Simulation summary

PBE predicts that Ho4Mn3B6 (R-3m) (remark: 4f levels left out) has a computed gap between filled and empty bands at the mesh's k-points, which can be wider than the band gap (0 if under 0.1 eV) of 0.00 eV.
r2SCAN predicts that NaLiV4O8 (P-1) has a computed gap between filled and empty bands at the mesh's k-points, which can be wider than the band gap (0 if under 0.1 eV) of 0.18 eV.